formula; symmetry; case; method; result
Ge2SeS; Pmc21, orthorhombic; -; r²SCAN+D4; "modulus of rigidity (G) 21 GPa; Young modulus 50 GPa"
GeAsN3; P21, monoclinic; -; DFT-r2SCAN; "ρ_calc 4.74 g/cm3; energy above the convex hull of competing phases 381 meV atom⁻¹; atomization energy per atom 3.92 eV atom⁻¹"
double perovskite Ba2InNbO6; -; -; r²SCAN with the gap of HSE06, with independent particles; "extinction coefficient κ of the film at a wavelength of 248 nm 0.00; n (film, λ = 248 nm) 2.57"
SrBi4Ti4O15; I4/mmm; -; DFT-r2SCAN; calculated Kane parameter E_p for the transition across the lowest direct bandgap 0.01 eV
LiMgZr; P4/nmm, tetragonal; -; DFT-r2SCAN; "median-to-maximum ratio of the plasma frequencies along the three principal axes 1; solar absorptance of a flat surface 35 %; visible light transmittance of a film 200 nm thick 0.00 %; localised surface plasmon Q factor (−ε_1/ε_2) for 555 nm light 0.68; spectral reflectance at 555 nm 65 %; 555 nm reflectivity contrast between light polarizations 9 points"
(0001)-oriented Ba2RhAu surface; P63/mmc, hexagonal; -; r²SCAN+rVV10; work function Φ 2.57 eV
TlSrCl3; Pnma, orthorhombic; carriers: electrons; HSE06 with spin-orbit coupling where it matters, over all directions; conduction-band effective mass 1.92 m₀
(130)-oriented Ba3Au2Sn3 surface; Cmcm, orthorhombic; -; DFT-r2SCAN; E_surf 0.50 J/m²